DFT results

With EAM (force field), we obtain for Ag$_{5}$Pt$_{3}$ (space group Cmmm) an atomic volume of 15.6 Å3/atom.

With DFT (PBEsol), we obtain for vanadium-site W in iron orthovanadate (space group I$\bar{4}$m2) (on 1 of 4 sublattice sites) a ΔE$_{sub}$ of 0.83 eV.

With HSE06 hybrid DFT, we obtain for Mo-site Pd in A15 IrMo$_{3}$ (on 1 of 24 sublattice sites) (remark: doubtful: the cells may differ in a second way, such as a distortion that only some of them made, so their differences needn't come from the stated change) a density of states within about 0.4 eV of the Fermi energy of 0.663 states/eV per atom.

Calculations on β-Al2TiO5 (space group Cmcm) with HSE06 hybrid DFT yield a computed largest energy gap near the Fermi level of 4.748 eV and a computed energy gap between occupied and unoccupied states of 4.748 eV.

Calculations on TlInAs2P4Se12 (space group P1) with DFT-LDA (remark: doubtful: it includes the strain energy of another functional's geometry) yield an E$_{f}$ of -0.05 eV per atom.

Calculations on Ir-site Rh in Zn$_{2}$IrMg (space group I4/mmm) (on 1 of 9 sublattice sites) with PET-OMat-S (machine-learned potential) yield a ΔE$_{sub}$ of -0.29 eV.

With CAM-B3LYP, we obtain for ScSb$_{3}$Se$_{6}$ (space group P1) a computed largest energy gap near the Fermi level of 2.420 eV and a computed energy gap between occupied and unoccupied states of 2.420 eV.

Calculations on a neutral La monovacancy (next to 4 Ga and 4 Zn) in GaZn$_{2}$La$_{3}$ (space group Cmmm) (24-atom simulation cell, with respect to the elemental phases) with r2SCAN meta-GGA yield an energy of formation of 1.45 eV.

With DFT (PBEsol), we obtain for Ir$_{4}$Mn (001) (space group I4/m) (7.6 Å slab) (remark: not the ground state) a density of states within about 0.2 eV of the Fermi energy of 1.278 states/eV per atom, a spin polarization near E$_{F}$ of 13.63 % and a largest local magnetic moment (spin contribution) of 3.575 Bohr magnetons.

Calculations on Al-site Pb in Al$_{2}$Pt$_{7}$CaSr$_{2}$ (space group R$\bar{3}$m) (x_Pb = 12.5%) with DFT (PBEsol) yield a density of states within about 0.4 eV of the Fermi energy of 0.404 states/eV per atom.

With PET-OMat-S (machine-learned potential), we obtain for Ge substituting for Ir in B2 IrAl (space group Pm-3m) (1 in 16) a ΔE$_{sub}$ of 3.36 eV.

With HSE06 hybrid DFT, we obtain for Nb$_{2}$Ta$_{2}$HfC$_{5}$ (space group C2/m) a density of states within about 0.2 eV of the Fermi energy of 0.257 states/eV per atom.